Calculated properties

According to HSE06 hybrid DFT, a defect pair of Ga on the Sn site and Sb on the Sn site in cassiterite (SnO2) (most stable geometry for each charge state) (remark: the pair may not be bound; the supercell may bias an open shell's anisotropy; not checked against measurements) has a change in defect formation energy at +1.5% volumetric strain under hydrostatic deformation, charge state +2, Fermi level at the VBM of 72 meV, a formation enthalpy change of the defect in charge state +2 with +2% equibiaxial strain in the (001) plane, Fermi energy at the valence-band edge of 39 meV, a ΔEf (q = +2, EF = E_VBM) at -1% strain under uniaxial stress along [100] of -15 meV and a ΔEf (q = +2, EF = E_VBM) at +1% strain under uniaxial stress along [100] of 3 meV.
According to HSE06 hybrid DFT, Si on Hf's site next to W on Hf's site in HfZrO4 (Pc) (an ordered alloy, in its lowest form at each charge) (remark: the supercell may bias an open shell's anisotropy; it may have changed its form; not checked against measurements) has a change in defect formation energy at +1.5% volumetric strain under hydrostatic deformation, charge state +1, Fermi level at the VBM of 4 meV, a formation enthalpy change of the defect in charge state +1 with -2% equibiaxial strain in the (001) plane, Fermi energy at the valence-band edge of -174 meV and a formation enthalpy change of the defect in charge state +1 with +2% equibiaxial strain in the (001) plane, Fermi energy at the valence-band edge of -379 meV.